r2SCAN meta-GGA predicts that Si: the Si(001) surface with 2 Ge, 1 Si and 2 H added, structure 063aeb has an energy from the start of -2.26 eV.